Simulation summary

According to transition-state theory on optB88-vdW//r2SCAN+rVV10, HfCl4 adsorbed on a full inhibitor layer of 1-hexene (bound by BuCHCH2 → C6H11* + ½ H2; 2.7 per nm²), less one molecule per cell, on bare Cu(111) (1.48 nm² cell, gas at 10 Pa) (remark: not checked against measurements; the inhibitors move aside, over an unknown barrier; with estimated vibrations) has a log10 of the equilibrium fractional coverage by the intact molecule at 250 °C, ignoring reactions of -0.6.

According to transition-state theory on optB88-vdW//r2SCAN+rVV10, the reaction O-H* + CoCp2 → O-Co(C5H5)* + CpH (CoCp2 = bis(cyclopentadienyl)cobalt) on a-HfO$_{2}$ with an OH site density of 6.7 sites/nm² (cell footprint 1.19 nm², gas pressure set to 10 Pa) (remark: r2SCAN+rVV10 missed its lab check on sticking probabilities; a spin crossing wasn't calculated; one patch of a glass that a learned potential made) has an E$_{a}$(from adsorbed state, 250 °C) in the Arrhenius rate law of 1.41 eV, a log10 of the forward rate constant from the adsorbed state (s⁻¹) at 250 °C of -1.3, a log10 of the backward rate constant (s⁻¹) at 250 °C of 6.1 and a log10 of the reactive sticking probability at 250 °C of -8.2.

At the HSE06-D3(BJ)//r2SCAN+rVV10 level, the reaction C6H11* + H2O → C6H12O + H* at a full inhibitor layer of 3-hexyne (bound by hexyne + H* → C6H11*; 2.8 per nm²) on wurtzite CoO(0001) with 5.7 bridging OH per nm² (a model of cobalt's native oxide) (1.40 nm² cell) (remark: r2SCAN+rVV10 missed its lab check on layers' densities and losses; a higher saddle may lie on the way; a lower path may exist) shows an apparent barrier (transition state vs. separated reactants) of 1.48 eV.

According to optB88-vdW//r2SCAN+rVV10, tris(acetylacetonato)rhodium adsorbed on a full inhibitor layer of aniline (bound by aniline → C6H6N* + ½ H2; 1.9 per nm²), less one molecule per cell, on bare Ru(0001) (1.57 nm² cell) (remark: not checked against measurements) has a molecular adsorption energy (negative if bound) of -1.46 eV.

According to r2SCAN+rVV10, the reaction MoCl5 → MoCl4* + Cl* at a full inhibitor layer of methanesulfonic acid (bound by MeSO3H → CH3SO3* + ½ H2; 5.6 per nm²), less one molecule per cell, on bare (100) face of TiN (1.78 nm² surface unit cell) (remark: not checked against measurements; from a constrained structure, not a true saddle) has an apparent barrier (transition state vs. separated reactants) of -1.21 eV and a transition-state destabilization by the inhibitor (positive if raised), inhibited minus uninhibited surface at their respective best sites of 4.42 eV.

According to optB88-vdW//r2SCAN+rVV10, the reaction AlCl3 → AlCl* + Cl* + Cl* on bare Mo(110) slab (1.12 nm² surface unit cell) (remark: not checked against measurements) has a ΔE$_{rxn}$ (separated reactants → adsorbed products) of -3.43 eV.

According to transition-state theory on r2SCAN+rVV10, the reaction O-H* + Hf(MeCp)2Me(OMe) → O-Hf(MeCp)2Me* + MeOH (Hf(MeCp)2Me(OMe) = methoxo(methyl)bis(methylcyclopentadienyl)hafnium) on α-cristobalite SiO$_{2}$(101) surface with a single-silanol density of 4.9 nm⁻² (cell footprint 1.63 nm², gas pressure set to 10 Pa) (remark: this method missed its lab check on sticking probabilities) has a log₁₀ of the net reaction rate per surface site (s⁻¹) at 150 °C, side reactions ignored of 3.9, a log₁₀ of the net reaction rate per surface site (s⁻¹) at 250 °C, side reactions ignored of 2.6, a log₁₀ of the net reaction rate per surface site (s⁻¹) at 350 °C, side reactions ignored of 1.4 and a log₁₀ of the net reaction rate per surface site (s⁻¹) at 450 °C, side reactions ignored of 0.6.

According to transition-state theory on r2SCAN+rVV10, the reaction MoO2(acac)2 → MoO(acac)2* + O* (MoO2(acac)2 = bis(acetylacetonato)dioxomolybdenum) at a full inhibitor layer of acetic acid (bound by AcOH → C2H3O2* + ½ H2; 7.4 per nm²) on bare W(110) slab (cell footprint 1.48 nm², gas pressure set to 10 Pa) (remark: not checked against measurements; from a constrained structure, not a true saddle; the inhibitors move aside, over an unknown barrier; with estimated vibrations) has a log10(ν / s⁻¹) of the reaction out of the adsorbed state at 250 °C of 9.1 and a log10 of the forward rate constant from the adsorbed state (s⁻¹) at 250 °C of -34.2.

At the HSE06-D3(BJ)//r2SCAN+rVV10 level, the reaction O-H* + Hf(NMe2)4 → O-Hf(NMe2)3* + HNMe2 (Hf(NMe2)4 = tetrakis(dimethylamido)hafnium) at a full inhibitor layer of aniline (bound by aniline + OH* → C6H6N* + H2O; 4.9 per nm²) on hydroxylated wurtzite ZnO(0001), with 5.6 bridging OH per nm² (1.44 nm² cell) (remark: not checked against measurements; from a constrained structure, not a true saddle; its electronic state is in doubt; the polar slab has an unscreened field) shows an apparent barrier (transition state vs. separated reactants) of 6.45 eV, an activation energy from the adsorbed state of 7.16 eV and a transition-state destabilization by the inhibitor (positive if raised), inhibited minus uninhibited surface at their respective best sites of 9.52 eV.

At the rev-vdW-DF2//r2SCAN+rVV10 level, the reaction [C5H4N]* + Ru(tmm)(CO)3 → [C5H4N]Ru(tmm)(CO)2* + CO (Ru(tmm)(CO)3 = tricarbonyl(trimethylenemethane)ruthenium) at a full inhibitor layer of pyridine (bound by pyridine → C5H4N* + ½ H2; 4.2 per nm²), less one molecule per cell, on bare Pt(111) slab (1.67 nm² surface unit cell) (remark: not checked against measurements; from a constrained structure, not a true saddle) shows an apparent barrier (transition state vs. separated reactants) of 3.38 eV and an activation energy from the adsorbed state of 3.84 eV.

According to transition-state theory on r2SCAN+rVV10 (no better than guessing on published processes), the initial uptake of tricarbonyl(trimethylenemethane)ruthenium with no inhibitor on bare Ru(0001) versus chlorinated monoclinic HfO2(-111), with 2.3 terminal Cl and 6.9 bridging Cl per nm² (precursor pressure of 10 Pa) (remark: this method missed its lab check on sticking probabilities; first steps on ideal surfaces, not a film's selectivity; this approach missed its lab check on selectivity; uptake on Ru(0001) may be too high) has a log10 of the adsorption rate ratio Ru(0001)/chlorinated HfO$_{2}$ at 150 °C of 20.4, a log10 of the adsorption rate ratio Ru(0001)/chlorinated HfO$_{2}$ at 250 °C of 17.1 and a log10 of the adsorption rate ratio Ru(0001)/chlorinated HfO$_{2}$ at 350 °C of 14.8.

According to transition-state theory on optB88-vdW//r2SCAN+rVV10 (no better than guessing on published processes), the initial uptake of tetrakis(dimethylamido)hafnium with no inhibitor on bare TiC(100) versus amorphous HfO2 with 6.7 OH per nm² (precursor at 10 Pa) (remark: r2SCAN+rVV10 missed its lab check on sticking probabilities; first steps on ideal surfaces, not a film's selectivity; one patch of a glass that a learned potential made; the limits are for a further step that takes 1 s or no time; this approach missed its lab check on selectivity; uptake on TiC(100) may be too high) has a log₁₀ of uptake rate on TiC(100) over HfO$_{2}$ (lower limit, 250 °C) of -4.1, a log₁₀ of uptake rate on TiC(100) over HfO$_{2}$ (lower limit, 350 °C) of -7.2, an upper limit of log10 of the uptake rate on TiC(100) over that on HfO$_{2}$ at 250 °C of 0.0 and an upper limit of log10 of the uptake rate on TiC(100) over that on HfO$_{2}$ at 350 °C of 0.0.

According to rev-vdW-DF2//r2SCAN+rVV10, tricarbonyl(trimethylenemethane)ruthenium adsorbed on a full inhibitor layer of (dimethylamino)trimethylsilane (bound by SiMe3(NMe2) + H* → SiC3H9* + C2H7N; 3.4 per nm²) on Si(100)-(2×1) with one Si–OH and one Si–H per dimer and all Si–OH sites along the same edge of the row (1.18 nm² surface unit cell) (remark: not checked against measurements) has a molecular adsorption energy (negative if bound) of -0.34 eV.

According to transition-state theory on ωB97M-V//r2SCAN+rVV10, the reaction [C2H3O2]* + MoO2(acac)2 → acac* + [C2H3O2]MoO2(acac)* (MoO2(acac)2 = bis(acetylacetonato)dioxomolybdenum) at a full inhibitor layer of acetic acid (bound by AcOH + OH* → C2H3O2* + H2O; 5.4 per nm²) on a-Al$_{2}$O$_{3}$ with an OH site density of 7.2 sites/nm² (cell footprint 1.11 nm², gas pressure set to 10 Pa) (remark: not checked against measurements; a higher saddle may lie on the way; crowded by its periodic images; from a constrained structure, not a true saddle; one patch of a glass that a learned potential made; the reference layer relaxed to a lower form; the slab has a lower form; with estimated vibrations) has a log10 of the forward rate constant from the adsorbed state (s⁻¹) at 250 °C of -16.4.

According to transition-state theory on rev-vdW-DF2//r2SCAN+rVV10, the reaction MoCl5 → MoCl5* (in which the surface's Si-Ge bond parts) on Si0.5Ge0.5(100)-(2×1), with one H on each dimer atom (1.22 nm² cell, gas at 10 Pa) (remark: this method missed its lab check on sticking probabilities; a structure isn't fully relaxed; one random arrangement of the alloy; other bonds change too; the product can fall back, so it assumes a further step that takes 1 s; with estimated vibrations) has a log₁₀ of the net reaction rate per surface site (s⁻¹) at 150 °C, side reactions ignored of -11.3, a log₁₀ of the net reaction rate per surface site (s⁻¹) at 250 °C, side reactions ignored of -11.7, a log₁₀ of the net reaction rate per surface site (s⁻¹) at 350 °C, side reactions ignored of -11.9 and a log₁₀ of the net reaction rate per surface site (s⁻¹) at 450 °C, side reactions ignored of -12.1.